formula, system, functional, remark, shortest bond from adsorbate I to surface Ta [Å], shortest bond from adsorbate Hf to surface Ta [Å], largest change in Hf-I bond length on adsorption [Å]
"HfI4 adsorbed on bare θ-TaN(0001), ending in Ta", "coverage 1.12 per nm², intact", r²SCAN+rVV10, "partly dissociated, with a bond stretched by over 18%; the surface is metastable, as it has a lower form", 2.80, 2.77, 0.551